Computed values

amorphous SiO2 of low density, one Cl2 molecule, at one cell's lowest site, centred 3.24 Å from the nearest atom of the undisturbed glass, closest contact Cl to O 3.18 Å, at rest / r²SCAN+rVV10 (remark: the glass is a bond-switching model) / Bader charge of the molecule: 0.01 e / bond length in the molecule: 1.984 Å / largest displacement of an atom of the glass: 0.05 Å / strain energy of the glass: 0.00 eV